DFT results

[optB88-vdW//r2SCAN+rVV10] a-Al2O3 slab with 7.2 surface OH per nm², MoO2Cl2 adsorbed on a full inhibitor layer of (diethylamino)trimethylsilane (bound by SiMe3(NEt2) + H* → SiC3H9* + C4H11N; 2.7 per nm²), less one molecule per cell,, cell footprint 1.11 nm² (remark: not checked against measurements; one patch of a glass that a learned potential made; the slab has a lower form): adsorption energy for molecular (undissociated) adsorption, negative if favorable = -1.20 eV
[r2SCAN+rVV10] a shorted capacitor of polar (Pca21) Hf0.5Zr0.5O2 (001) between Ti-ended TiN(111) electrodes, 8 cation planes thick, ordered alloy, at -1% biaxial strain, rock-salt TiN strained to fit the film, abrupt single-domain model, polarization counted from cubic fluorite, planes counted from the interface that the polarization points away from (remark: not checked against measurements): Fermi-level density of states of cation layer 1 = 0.21 per eV per cation, Fermi-level density of states of cation layer 2 = 0.010 per eV per cation, Fermi-level density of states of cation layer 3 = 0.0012 per eV per cation, Fermi-level density of states of cation layer 4 = 0.00011 per eV per cation, Fermi-level density of states of cation layer 5 = 0.00015 per eV per cation, Fermi-level density of states of cation layer 6 = 0.0018 per eV per cation
[r2SCAN+rVV10] C2H6 on an a-Si3N4 slab with 4.3 NH2 and 4.3 NH per nm², molecular adsorption, coverage 0.86 nm⁻² (remark: not checked against measurements; one small patch, and a learned potential made the glass; the surface is metastable, as it has a lower form): energy of adsorption, negative when adsorption is favorable = -0.31 eV
[HSE06-D3(BJ)//r2SCAN+rVV10] fivefold site on the (100) surface of ScF3, reaction Sc* + 3 F* + 2 Hacac(g) → Sc vacancy + ScF(acac)2(g) + 2 HF(g) at a top Sc atom (originally bonded to 5 F), simulation cell with a 1.62 nm² cross-section parallel to the surface (remark: r2SCAN+rVV10 missed its lab check on which materials etch; the vacancy's form may be peculiar to r2SCAN+rVV10): overall reaction energy, normalised to the number of atoms removed = 4.60 eV
[RPBE on rescaled r2SCAN geometries] Al [Fm-3m], Ti-S pair (Ti on Al's site and S off-centre on a vacant Al site), 108-site supercell (remark: not checked against measurements; takes r2SCAN's k-mesh correction, which is too large for this functional; may include binding to the vacancy beside S; the interaction reaches far, so further shells and periodic images may matter; only an order of magnitude, with no vibrational entropy): base-10 logarithm of the mass-action constant for pair formation at 100 °C (dilute solution, concentrations per host atom) = 3.3, base-10 logarithm of the mass-action constant for pair formation at 400 °C (dilute solution, concentrations per host atom) = 2.3
[LDA] an uncharged 180° domain wall in an NbOI2-type monolayer of NbOCl2, at +2% strain along the metal-oxygen chain axis with the other axis held, started within a pair of chains, two walls per 2 cells (remark: not checked against measurements; the wall may be at a saddle, and functionals differ widely): σDW (negative if stripe domains are more stable) = 0.97 meV/Å, max. polar off-centering between DWs divided by the monodomain value = 0.98
[HSE06 ΔSCF on r2SCAN+rVV10 geometries] (-111)-oriented monoclinic HfO2 after surface hydroxylation (2.3 × 10¹⁴ terminal and 2.3 × 10¹⁴ bridging OH groups/cm²), F atom (bonded to Hf of the surface; accepting an H bond from O) of reacted XeF2 (split into Xe (on Hf) and 2 × F (on Hf)), areal coverage of 0.76 per square nanometer (remark: its lab check passed, but had no case like this; other products may be lower): F 1s core-level binding energy (CLBE, from the surface's pre-adsorption vacuum level, aligned to one measured peak) = 689.65 eV
[r2SCAN] amorphous phase of In-Ga-Zn-O with 1:1:4 cation stoichiometry, O atom (bonded to 2 Ga and 1 Zn; 2.65 Å from the defect) at interstitial H (charge -1; as a hydroxyl; nearest metals Ga at 2.5 Å, Zn at 2.6 Å, Zn at 2.6 Å, In at 2.6 Å and Zn at 2.7 Å) (remark: such values missed their lab check; a learned potential made the glass; it may ionize in a larger cell; metals trap two of the electrons, and in HSE06 such forms are almost never as stable as charge +1): ¹⁷O C_Q = 5.41 MHz, electric field gradient asymmetry parameter = 0.32
[DLPNO-CCSD(T)/CBS//B3LYP-D4 plus ωB97M-V/SMD solvation] the aqueous reaction NH2OH + Si(NH2)3(NHSiH3) → Si(NH2)3(ONH2) + SiH3(NH2), undissociated molecules at 1 mol/L in pure water, no explicit solvent (remark: checked against only a few measurements): free energy of reaction ΔGr (T = 25 °C) = -26.0 kJ/mol
[transition-state theory on rev-vdW-DF2//r2SCAN+rVV10] bare (0001) face of ruthenium, reaction HfCp2Cl2 → Hf(C5H5)2Cl* + Cl* (HfCp2Cl2 = dichlorobis(cyclopentadienyl)hafnium) at a full inhibitor layer of acetic acid (bound by AcOH → C2H3O2* + ½ H2; 7.6 per nm²), less one molecule per cell,, surface cell area 1.57 nm², p = 10 Pa (remark: not checked against measurements; an unconfirmed saddle; with estimated vibrations): Arrhenius Ea of the reaction from the adsorbed state at 250 °C = 1.80 eV, log10[k(250 °C)/s⁻¹] for the adsorbed precursor state reacting = -5.7, log₁₀ of the forward reaction rate per surface site (s⁻¹) at 250 °C, back reaction ignored = -16.5
[HSE06] amorphous Al2O3 on an amorphous InGaZn4O7 substrate, Al atom (bonded to 5 O at 1.79 to 2.07 Å; 2.0 Å from the defect's centre; 1.8 Å into the amorphous Al2O3 from the interface) at an O vacancy with added 2 H (charge +4; 0.1 Å into the amorphous InGaZn4O7 from the interface) in a stack (remark: one small model of the interface; includes a wider rearrangement of the stack; the passivant doesn't stay bonded at the defect): net charge on Al from ground-state IAO population analysis = 1.30 e
[transition-state theory on HSE06-D3(BJ)//r2SCAN+rVV10] hydroxylated (101) surface of α-cristobalite SiO2, 4.9 OH nm⁻², all single silanols, reaction O-ZrCl3* + NH3 → O-ZrCl2(NH2)* + HCl (co-reactant's ligand exchange; following O-H* + ZrCl4 → O-ZrCl3* + HCl; the grafted Zr is bonded to one O and one OH of the surface), cell cross-section 1.63 nm² parallel to the surface (remark: r2SCAN+rVV10 missed its lab check on barriers; the products lie above the transition state): base-10 logarithm of the per-site rate (s⁻¹, per free site) of barrier crossing from the gas at 1 Torr and 300 °C = -2.6, base-10 logarithm of the per-site rate (s⁻¹, per free site) of barrier crossing from the gas at 1 Torr and 400 °C = -1.7, log10 of the rate constant in s⁻¹ from the adsorbed state at 100 °C = -9.0, log10 of the rate constant in s⁻¹ from the adsorbed state at 200 °C = -4.3, log10 of the rate constant in s⁻¹ from the adsorbed state at 300 °C = -1.2, log10 of the rate constant in s⁻¹ from the adsorbed state at 400 °C = 1.0
[r2SCAN] amorphous phase of In-Ga-Zn-O with 3:1:1 cation stoichiometry, O atom (of a hydroxyl; neighbours In at 2.14 Å (which has 6 O), In at 2.34 Å (6 O), In at 2.43 Å (5 O); H at 0.969 Å; 0.97 Å from the defect) at interstitial H (charge +1; as a hydroxyl; nearest metals In at 2.5 Å, In at 2.8 Å, In at 2.9 Å, In at 3.1 Å and In at 3.1 Å) (remark: such values missed their lab check; a learned potential made the glass): ¹⁷O C_Q = -5.84 MHz, electric field gradient asymmetry parameter = 0.77
[HSE06+rVV10 on r2SCAN+rVV10 geometries] free-standing monolayer 1H-MoS2 with one S vacancy in the upper face, at 6% biaxial tension, simulation cell: periodic layer of 80 atoms: highest filled level relative to the vacuum (upper face) = -6.08 eV, lowest empty level relative to the vacuum (upper face) = -5.24 eV
[PBEsol on HSE06 geometries] silicon (Si), iron at an interstitial site paired with a substitutional zinc impurity, charge -1, spin 3/2, about C3v symmetry, nucleus: Fe with 1 Zn at 2.46 Å and 9 Si at 2.46 to 2.81 Å, part of the defect and with the most spin: Voronoi atomic spin population ρ = 2.243 electrons
[r2SCAN+rVV10] antiparallel 2L SnSe2 at the AbC AcB → AbC BaC sliding midpoint, at 8 GPa vertical pressure, sites listed from the bottom up, capitals for anions (remark: not checked against measurements): relative energy (enthalpy) vs. AbC AcB stacking = 97.56 meV per unit cell, spacing of the atomic planes bounding the van der Waals gap = 2.513 Å
[PBEsol] Al substituting for Co at the coincidence interface of Si-terminated CoSi2(111) with Ti(0001), 1 solute per 0.86 nm², 7:12 surface unit cell match, twist angle 10.9°, Ti strain -2.2% and -2.2% (remark: the same calculation in r2SCAN missed its lab check; an idealized interface, with no sites tried inside the Ti; the partner has distorted; the fracture surfaces are metastable; the interface was relaxed in a higher electronic state; the conductor would break within itself first): Δ(2γ_int) per solute atom in the Rice-Wang model, solute on the CoSi2 fracture surface (negative = embrittling) = -1.08 eV
[HSE06] amorphous Al2O3 on an amorphous In3GaZn2O8 substrate, O atom (bonded to 3 Al at 1.73 to 1.89 Å; 2.9 Å from the defect's centre; 3.2 Å into the amorphous Al2O3 from the interface) at an O vacancy with added N (charge -1; 5.3 Å into the amorphous Al2O3 from the interface) in a stack (remark: one small model of the interface): net charge on O from ground-state IAO population analysis = -0.91 e
[LAK + Boltzmann transport with a constant mean free path] CaPd2Ge2 [I4/mmm], r2SCAN structure (remark: not checked against measurements): orbital MR (B ⊥ I, Bλ = 100 T nm, three-axis average) = 1.2 %, orbital MR (B ⊥ I, Bλ = 1000 T nm, three-axis average) = 35 %, relative resistivity change from orbital motion in a longitudinal magnetic field, averaged over three axes at Bℓ = 100 T nm = 0.69 %, relative resistivity change from orbital motion in a longitudinal magnetic field, averaged over three axes at Bℓ = 1000 T nm = 17 %
[PBE0-D3(BJ)//ωB97X-D3(BJ)] gas-phase dipolar dissociation e⁻ + SiF3(NH3) → SiF3⁻ + NH3⁺ + e⁻ (remark: not checked against measurements): Eth (thermochemical, 0 K) = 8.22 eV
[detailed balance with unit sticking on rev-vdW-DF2] cyclo[C(CH2CH3)CH2CH2CH2CH] surface species on nickel (111) (remark: this method missed its lab check on binding energies): log10 k_des (s⁻¹) at 200 °C = 6.4, log10 k_des (s⁻¹) at 300 °C = 8.4, log10 k_des (s⁻¹) at 400 °C = 9.8
[PBE0-D3(BJ) on r2SCAN+rVV10 geometries] amorphous Si40O40N18C10H14 cell representing SiOCN with 11 at.% H, reaction Si-N + HF → Si-F + H-N of one molecule with one Si-N bond, single site picked for low TS energy, d(Si–N) = 1.73 Å, attacked Si coordination 2 O + 1 N + 1 C, leaving N coordination 3 Si, ∠Si–N–Si = 107° and 135° from that bond (remark: barely checked against measurements; the glass is a bond-switching model; probably about 0.2 eV too low, to judge by coupled cluster on molecules; the highest of 2 saddles; the attacked bond doesn't fully break): TS energy (relative to the isolated molecule and bare glass) = 0.13 eV, activation barrier ΔE‡ referenced to the molecule's most stable precursor state at the bond = 0.66 eV
[r2SCAN+rVV10] ZrO2:(Lu,Ta) in the polar Pca2₁ phase, on 12.5% and 12.5% of cation sites respectively, fully relaxed, single Zr24Lu4Ta4O64 SQS: volume/cation = 33.85 Å³, average anion off-centring along the polar direction, relative to the fluorite sites = 0.288 Å
[PW6B95-D3(BJ)//ωB97X-D3(BJ)] MoH(O)2F···Al(CH3)2F product complex formed by gas-phase ligand exchange between MoO2F2 and AlH(CH3)2, total electron spin 0 (remark: not checked against measurements): relative enthalpy at 298 K (vs. separated reactants) = -179.4 kJ/mol
[transition-state theory on rev-vdW-DF2//r2SCAN+rVV10] bare W(110), MoCl5 adsorbed on a full inhibitor layer of trimethylamine (bound by NMe3 → C3H8N* + ½ H2; 3.4 per nm²), 1.48 nm² cell (remark: not checked against measurements; with estimated vibrations): kB T² d ln k_des/dT for molecular desorption at 400 °C = 3.34 eV, log10(k_des/s⁻¹) for molecular desorption at 250 °C = -13.6, log10(k_des/s⁻¹) for molecular desorption at 400 °C = -6.4, log10(k_des/s⁻¹) for molecular desorption at 550 °C = -1.8
[RPBE//rev-vdW-DF2] elementary step SiH3N(C(CH3)(NCH3))(CH3)* → SiH2N(C(CH3)(NCH3))(CH3)* + H* on the (111) surface of copper (remark: not checked against measurements): energy of reaction with all species adsorbed separately = -0.74 eV
[LDA] wurtzite AlN doped with 33.3% In on the cation sites, (0001) growth plane, +2% biaxial strain, one quasi-random Al32In16N48 simulation cell, free of domain walls (remark: not checked against measurements): e33 = 1.72 C/m2, e31 = -0.52 C/m2, e15 = -0.30 C/m2, piezoelectric modulus e31,f of a laterally clamped film = -1.13 C/m2
[PBEsol on HSE06 geometries] 4H-silicon carbide [P63mc], manganese incorporated on the silicon sublattice, 4H polytype, charge -2, spin 5/2, on the hexagonal site of Si, about C3v symmetry, nucleus: Si with 4 C at 1.82 to 1.90 Å, 3.08 Å from the atom with the most spin, mean of 9 alike: Voronoi atomic spin population ρ = 0.034 electrons
[r2SCAN-D4//ωB97X-D3(BJ)] gaseous CoS, name: cobalt monosulfide (remark: the doublet is spin-contaminated, so the true gap may differ much): Eel(doublet) − Eel(quartet) = 0.59 eV
[RPBE//r2SCAN+rVV10] Co(0001) surface, no adsorbates or surface termination groups, reaction SiMe3* → SiMe2* + Me* (further dissociation; following SiMe3(NMe2) → SiMe3* + NMe2*; the grafted Si is bonded to three Co of the surface), cell cross-section 0.84 nm² parallel to the surface (remark: not checked against measurements): reaction energy (negative = exothermic) = 0.33 eV, reaction energy for forming the product at the most favourable site found = 0.02 eV
[r2SCAN+rVV10//PBE0-D3(BJ)] gas-phase reaction cyclo[CH2CH2CH2CH2CH2CH2CHCH] → cyclo[CH2CH2CH2CH2CHCHCHCH] + H2 (remark: not checked against measurements): ΔH_298K of reaction = 89.4 kJ/mol
[r2SCAN with a full core hole] amorphous phase of In-Ga-Zn-O with 1:1:2 cation stoichiometry, O atom (neighbours Zn at 1.83 Å (which has 3 O), Ga at 1.85 Å (4 O), Zn at 1.95 Å (5 O); 3.48 Å from the defect) at an O vacancy (charge +2; the missing O was bonded to 1 Ga and 2 Zn; nearest metals Zn at 2.4 Å, Zn at 2.5 Å, Ga at 3.0 Å, Zn at 3.6 Å and Zn at 3.6 Å), 1 eV broadening, energies calibrated against the measured ZnO peak (remark: not checked against measurements; a learned potential made the glass): maximum cross-section σ_max of the 1st of 3 O K-edge absorption peaks = 0.93 Mb, maximum cross-section σ_max of O K-edge absorption peak 2 of 3 = 0.91 Mb, oxygen K-edge X-ray absorption cross section at peak 3 of 3 = 0.45 Mb